DFT results

Q: What does r2SCAN with independent particles and HSE06's gap, where absorption reaches 1 per μm give for GaLuS2 (space group R3m) (remark: by direct transitions alone, 1.27 eV above the indirect gap)?
A: The photon energy at which absorption reaches 1 per μm is 2.98 eV.

Q: What does r2SCAN+rVV10 with independent particles and HSE06's gap, where absorption reaches 1 per μm give for KAuS2 (space group C2/m) (remark: by direct transitions alone, 1.11 eV above the indirect gap)?
A: The photon energy at which absorption reaches 1 per μm is 2.63 eV.

Task: estimate the r2SCAN+rVV10 with independent particles and G0W0's gap, where absorption reaches 1 per μm result for Br4Cl2MgZr (space group C2) (remark: by direct transitions alone, 0.07 eV above the indirect gap).
Answer: photon energy at which absorption reaches 1 per μm 5.13 eV

Q: What does r2SCAN with independent particles and G0W0's gap, where absorption reaches 1 per μm give for AsO2 (space group Pnma) (remark: by direct transitions alone, 0.15 eV above the indirect gap)?
A: The photon energy at which absorption reaches 1 per μm is 6.91 eV.

Task: estimate the r2SCAN with independent particles and r2SCAN's gap, where absorption reaches 1 per μm result for SrCd3O4 (space group Cmmm).
Answer: photon energy at which absorption reaches 1 per μm 1.48 eV

Task: estimate the r2SCAN with independent particles and HSE06's gap, where absorption reaches 1 per μm result for InBF4 (space group Pnma).
Answer: photon energy at which absorption reaches 1 per μm 5.51 eV

Task: estimate the PBEsol with independent particles and HSE06's gap, where absorption reaches 1 per μm result for BeCa3N4Ti (space group Pnna) (gap: HSE06, wavelength: 589, thickness: 500).
Answer: photon energy at which absorption reaches 1 per μm 3.72 eV

Task: estimate the r2SCAN with independent particles and HSE06's gap, where absorption reaches 1 per μm result for Cs5Hg6Sn5F29 (space group P2/m) (remark: by direct transitions alone, 0.09 eV above the indirect gap).
Answer: photon energy at which absorption reaches 1 per μm 3.58 eV

Q: What does r2SCAN+rVV10 with independent particles and r2SCAN+rVV10's gap, where absorption reaches 1 per μm give for AsNaSn (space group P6_3mc) (remark: by direct transitions alone, 0.75 eV above the indirect gap)?
A: The photon energy at which absorption reaches 1 per μm is 1.48 eV.

Q: What does r2SCAN with independent particles and HSE06's gap, where absorption reaches 1 per μm give for S3SnSr (space group Pnma) (remark: by direct transitions alone, 0.38 eV above the indirect gap)?
A: The photon energy at which absorption reaches 1 per μm is 1.98 eV.

Task: estimate the r2SCAN with independent particles and HSE06's gap, where absorption reaches 1 per μm result for O6Sr2TeZr (space group R-3) (remark: by direct transitions alone, 0.09 eV above the indirect gap).
Answer: photon energy at which absorption reaches 1 per μm 2.86 eV

Q: What does r2SCAN+rVV10 with independent particles and HSE06's gap, where absorption reaches 1 per μm give for CaB2O4 (space group Pbcn) (remark: by direct transitions alone, 0.25 eV above the indirect gap)?
A: The photon energy at which absorption reaches 1 per μm is 7.48 eV.